CrAs2 (Pa-3) | OFR2 | magnetization M 0.88 Bohr magnetons per atom
Ba$_{3}$SrFe$_{2}$Se$_{9}$ (P3m1, No. 156), external pressure of 3 GPa | SOGGA (remark: not the ground state) | magnetization M 0.01 Bohr magnetons per atom
NbMnGa (P63/mmc) | hybrid DFT (HSE06) | magnetization M 0.89 Bohr magnetons per atom
CoFCl (P2$_{1}$/m, No. 11), parallel spin alignment | hybrid DFT (HSE06) | magnetization M 1.00 Bohr magnetons per atom